{"compound": "H-covered Si(111) with one adatom bound to each topmost Si", "system": "etch step (*Si)SiHCl2 + H2O(g) → *SiH + SiHCl2(OH)(g) (H2O breaking the last Si-Si back bond), 1.15 nm² supercell", "method": "HSE06-D3(BJ)//r2SCAN+rVV10 with a CCSD(T) cluster correction", "remark": "r2SCAN+rVV10 missed its lab check on barriers", "activation barrier (from the adsorbed state) [eV]": 1.70, "transition-state energy (relative to the separated reactants) [eV]": 1.53, "reverse barrier (from the adsorbed products) [eV]": 2.43, "overall barrier (largest rise from any state to a later one, desorption included) [eV]": 1.70}
{"compound": "pristine RuAl(110)", "system": "surface Ru atom (bonded to 6 Al and 4 Ru, and to C and Si of the adsorbate; 0.2 Å above the adsorbate-free surface's top heavy atom) beside reacted SiMe3Cl (split into C2H6Si (on Ru), CH3 (on Ru) and Cl (on Al and Ru)), coverage 1.00 × 10¹⁴ cm⁻²", "method": "PBEsol ΔSCF on r2SCAN+rVV10 geometries", "remark": "its lab check passed, but had no case like this; other products may be lower", "core-level Ru 3d5/2 binding-energy shift (relative to the substrate's own line) [eV]": 0.41}
{"compound": "Ru(Me-amd) adsorbed on Ru(0001)", "system": "Me-amd: N,N'-dimethylacetamidinate", "method": "rev-vdW-DF2", "shortest bond from adsorbate Ru to surface Ru [Å]": 2.33, "shortest bond from adsorbate N to surface Ru [Å]": 2.12, "Ru-N bond length within the adsorbate [Å]": 2.10, "longest C-N bond length within the adsorbate [Å]": 1.48, "C-C bond length within the adsorbate [Å]": 1.51}
{"compound": "aminated monoclinic HfO₂(001) slab (bridging NH₂: 3.8 nm⁻², bridging OH: 3.8 nm⁻²) with 1.9 HF nm⁻² adsorbed", "system": "surface unit cell of 1.05 nm²", "method": "r2SCAN+rVV10", "remark": "a rebuilt layer, which a real surface needn't reach; the starting surface has a lower form", "mean Bader charge before the modification (surface N bonded to 1 H of the added atoms) [e]": -1.33, "mean Bader charge after the modification (surface N bonded to 1 H of the added atoms) [e]": -1.14, "mean length of the intact back bonds to Hf before the modification (surface N bonded to 1 H of the added atoms) [Å]": 2.200, "mean length of the intact back bonds to Hf after the modification (surface N bonded to 1 H of the added atoms) [Å]": 2.375}
{"compound": "aqueous cleavage of the Si-As bond of Si(OH)3-AsH2 (a cluster model of arsenic-doped silicon) by HF", "system": "microsolvated by 3 extra waters, 1 mol/L etchant, associative route", "method": "r2SCAN-D4/SMD//B3LYP-D4", "remark": "this method missed its lab check; the change with temperature is unreliable", "log10 of the Eyring rate per bond in s⁻¹ (80 °C, 1 mol/L of etchant)": 3.3}
{"compound": "gas-phase dissociative ionization e⁻ + In(C5Me5)Me2 → In(C5Me5)Me + CH3⁺ + 2 e⁻", "method": "ωB97M-V//ωB97X-D3(BJ)", "remark": "not checked against measurements", "thermochemical threshold energy at 0 K [eV]": 12.22}
{"compound": "amorphous multicomponent oxide with In, Ga and Zn cations in a mole ratio of 1:1:4", "system": "O atom (bonded to 1 In, 1 Ga and 2 Zn; 2.80 Å from the defect) at an O vacancy (charge +2; the missing O was bonded to 1 In, 1 Ga and 1 Zn; nearest metals In at 2.2 Å, Zn at 2.3 Å, Ga at 2.8 Å, Zn at 3.1 Å and Zn at 3.4 Å)", "method": "DFT-r2SCAN", "remark": "not checked against measurements; a learned potential made the glass; without the cell's charged background, about 0.2 eV higher per unit of positive charge; with the core hole its sign may differ", "initial-state O 1s binding-energy shift (relative to its element's mean in the defect-free film) [eV]": 1.05, "initial-state O 1s binding-energy shift (relative to the same atom without the defect) [eV]": 0.36}
{"compound": "bare Mo(110)", "system": "reaction [C4H9S]* + Mo(NMe2)4 → NMe2* + [C4H9S]Mo(NMe2)3 (Mo(NMe2)4 = tetrakis(dimethylamido)molybdenum) at a full inhibitor layer of butanethiol (bound by BuSH → C4H9S* + ½ H2; 5.9 per nm²), 1.54 nm² cell, gas at 10 Pa", "method": "transition-state theory on optB88-vdW//r2SCAN+rVV10", "remark": "not checked against measurements; an inhibitor lifts off the surface, over an unknown barrier; from a constrained structure, not a true saddle; with estimated vibrations", "log10 of the rate constant of the reaction from the adsorbed state in s⁻¹ (250 °C)": -58.1}
{"compound": "gaseous AlMe(OMe)⁻", "system": "singlet, anion of: methoxo(methyl)aluminium", "method": "ωB97X-D3(BJ)", "Al-C distance (center to ligand) [Å]": 2.041, "Al-O distance [Å]": 1.792, "C-Al-O angle [degrees]": 97}
{"compound": "an O vacancy near the interface of Hf0.5Zr0.5O2/SiO2 on Si(001)", "system": "0.1 Å into the amorphous SiO2 from interface 2, the first interface of SiO2 with Hf0.5Zr0.5O2, total charge 0, reaction: the O vacancy + H2 → 2 H on its cations", "method": "r2SCAN + transition-state theory with a kT/h prefactor", "remark": "one path at one site in one model; not checked against measurements", "log10 of the zero-point-corrected forward rate per second (at 125 °C)": 9.5, "log10 of the zero-point-corrected forward rate per second (at 400 °C)": 11.1, "log10 of the zero-point-corrected reverse rate per second (at 125 °C)": -18.1, "log10 of the zero-point-corrected reverse rate per second (at 400 °C)": -5.2}
{"compound": "interstitial molecular O₂ in amorphous In-Ga-Zn-O with In:Ga:Zn of 1:1:2", "system": "next to a void, where at charge 0 it settles as triplet-state O₂, both O atoms lacking metal bonds, Fermi level at the bottom of the conduction band, O₂ gas as the reference state", "method": "HISS", "remark": "a learned potential made the glass; not checked against measurements, and a related check on crystals missed; without dispersion; one site in one model; includes a lasting rearrangement of the glass", "formation energy (charge -1) [eV]": -0.31, "formation energy (charge -2) [eV]": -1.94}
{"compound": "bare cubic TaN(100), distorted", "system": "Cl atom (in ClH2Si; bonded to Si, and to Ta of the surface) of reacted SiH2Cl2 (split into ClH2Si (on Ta) and Cl (on Ta)), coverage 0.65 per nm²", "method": "r2SCAN+rVV10", "remark": "the thin slab distorts; the surface is metastable, as it has a lower form; other products may be lower", "bond length Cl-Si [Å]": 2.25, "bond length Cl-Ta (to the surface) [Å]": 2.60, "height above the adsorbate-free surface's top heavy atom [Å]": 2.0}
{"compound": "clean Cu(111)", "system": "reaction C8H17S* → C8H17* + S* at a full inhibitor layer of 1-octanethiol (bound by OctSH → C8H17S* + ½ H2; 6.1 per nm²), 1.48 nm² surface unit cell", "method": "r2SCAN+rVV10", "remark": "this method missed its lab check on layers' densities and losses; the products may lie far above their lowest places", "reaction energy (to the adsorbed products) [eV]": 1.44}
{"compound": "wurtzite aluminum nitride", "space_group": "P6₃mc, no. 186", "system": "complex of an interstitial H atom and a Mg dopant on an Al site, charge 0, atom: N with 3 Al at 1.84 to 1.85 Å and 1 Mg at 2.01 Å, 2.0 Å from the defect", "method": "r2SCAN ΔSCF", "remark": "such values missed their lab check", "core-level N 1s binding-energy shift (relative to the perfect crystal) [eV]": -0.66, "initial-state part of the N 1s shift (relative to the perfect crystal) [eV]": -0.65, "final-state (screening) part of the N 1s shift (relative to the perfect crystal) [eV]": -0.01}
{"compound": "amorphous silicon oxycarbide with 9% C and no H (modelled as Si42C10O64)", "system": "one He atom, at one cell's bottleneck, in a ring of 9 Si and 9 O atoms, centred 2.43 Å from the nearest atom of the undisturbed glass, closest contact He to O 2.46 Å", "method": "rev-vdW-DF2 on r2SCAN+rVV10 geometries", "remark": "not checked against measurements; the glass is a bond-switching model", "barrier to permeation (highest point of the easiest path through the glass, relative to the free gas) [eV]": 0.08, "barrier to diffusion (highest point of the easiest path through the glass, relative to the lowest site) [eV]": 0.14}
{"compound": "dangling bond on a Ga atom back-bonded to two As and one O, near the interface between Al₂O₃ and GaAs(001) terminated by Ga", "system": "0.8 Å into the GaAs from interface 1, the upper cation-terminated (001) face of GaAs against Al2O3, total charge -1, reaction: Ga-H + H in a bond of the channel → bare Ga + H2", "method": "DFT-r2SCAN", "remark": "one path at one site in one model; the H2 is bound to the site; an end point may not be fully relaxed; not checked against measurements", "energy of the transition state relative to the neutral dangling bond alone, H2 in the gas and an electron at the conduction edge of GaAs [eV]": 0.64, "energy of the final state relative to the neutral dangling bond alone, H2 in the gas and an electron at the conduction edge of GaAs [eV]": 0.50}
{"compound": "amorphous multicomponent oxide with In, Ga and Zn cations in a mole ratio of 3:1:1", "system": "O atom (bonded to 4 In; 2.73 Å from the defect) at an O vacancy holding two H (charge 0; as two H on metals; the missing O was bonded to 1 In and 3 Zn; nearest metals Zn at 1.9 Å, Zn at 2.1 Å, In at 2.1 Å, Zn at 2.8 Å and Zn at 3.3 Å)", "method": "LAK on r2SCAN geometries", "remark": "such values missed their lab check; a learned potential made the glass; the sign means little, as η is near 1", "quadrupole coupling C_Q of ¹⁷O [MHz]": -2.86}
{"compound": "net ALD reaction TiI₄(g) + 2 SiH₄(g) → TiSi₂(s) + 4 HI(g) + 2 H₂(g)", "method": "r2SCAN+rVV10//rev-vdW-DF2", "remark": "this method missed its lab check, putting depositions too far uphill", "electronic reaction energy [eV]": 2.73, "reaction free energy with each gas at 1 bar (200 °C) [eV]": 0.89, "reaction free energy with each gas at 1 bar (300 °C) [eV]": 0.55, "reaction free energy with each gas at 1 bar (400 °C) [eV]": 0.20}
{"compound": "amorphous In-Ga-Zn oxide (In:Ga:Zn = 3:1:2)", "system": "O atom (bonded to 3 In; 2.75 Å from the defect) at interstitial H (charge -1; as H on metal; nearest metals In at 1.8 Å, Zn at 1.8 Å, In at 2.8 Å, Zn at 2.8 Å and Zn at 3.0 Å)", "method": "DFT-r2SCAN", "remark": "such values missed their lab check; a learned potential made the glass; usually not the lowest form at this charge; includes a lasting rearrangement of the glass", "quadrupole coupling C_Q of ¹⁷O [MHz]": 4.98, "field-gradient asymmetry η": 0.57}
{"compound": "amorphous In-Si-O (In:Si = 14:1)", "method": "TASK", "remark": "a learned potential made the glass; not checked against measurements", "mean electron effective mass [m_e]": 0.252}
{"compound": "dehydrated a-SiO₂ (strained, exposed Si sites, 1.4 free OH nm⁻²)", "system": "N atom (in C9H24N3Zr; bonded to 2 C and Zr; N-C 1.44 to 1.45 Å, N-Zr 2.04 Å) of reacted Zr(NEtMe)4 (split into C9H24N3Zr (on O and Si) and C3H8N (on Si)), coverage 0.69 × 10¹⁴ cm⁻²", "method": "r2SCAN ΔSCF on r2SCAN+rVV10 geometries", "remark": "not checked against measurements; one small patch, and a learned potential made the glass; the surface is metastable, as it has a lower form; other products may be lower", "core-level N 1s binding-energy shift (relative to N bonded to 2 C and Zr in gaseous Zr(NEtMe)4) [eV]": 0.25, "initial-state part of the N 1s shift (relative to N bonded to 2 C and Zr in gaseous Zr(NEtMe)4) [eV]": 0.77, "final-state (screening) part of the N 1s shift (relative to N bonded to 2 C and Zr in gaseous Zr(NEtMe)4) [eV]": -0.52}
{"compound": "monoclinic ZrO₂(1̄11), hydroxylated (4.5 bridging OH per nm²)", "system": "reaction O-H* + Ru(tmm)(CO)3 → O-Ru(CO)3(tmm·H)* (Ru(tmm)(CO)3 = tricarbonyl(trimethylenemethane)ruthenium) at a full inhibitor layer of butanal (bound by butanal + H* → C4H9O*; 3.0 per nm²), less one molecule per cell,, 1.33 nm² surface unit cell", "method": "optB88-vdW//r2SCAN+rVV10", "remark": "not checked against measurements", "reaction energy (from the separated reactants to the adsorbed products) [eV]": -0.70}
{"compound": "gaseous GaH(AsH3)", "system": "name: (arsine)hydridogallium", "method": "binary-encounter-Bethe (BEB) theory on Hartree-Fock orbitals with an ωB97M-V threshold", "remark": "not checked against measurements", "electron-impact ionization rate coefficient (Maxwellian electrons, kT = 2 eV) [m³/s]": 8.4e-16, "electron-impact ionization rate coefficient (Maxwellian electrons, kT = 3 eV) [m³/s]": 4.7e-15, "electron-impact ionization rate coefficient (Maxwellian electrons, kT = 5 eV) [m³/s]": 2.2e-14, "electron-impact ionization rate coefficient (Maxwellian electrons, kT = 10 eV) [m³/s]": 8.8e-14}
{"compound": "wurtzite GaN", "space_group": "P63mc", "system": "As on N's site next to a vacancy of Ga, charge -2, spin 1/2, about Cs symmetry, nucleus: Ga with 4 N at 1.87 to 2.00 Å, 3.93 Å from the atom with the most spin, mean of 2 alike", "method": "PBEsol on HSE06 geometries", "quadrupole coupling eQVzz/h of ⁶⁹Ga [MHz]": -24.2, "net spin on the atom (in its Voronoi cell) [electrons]": 0.003}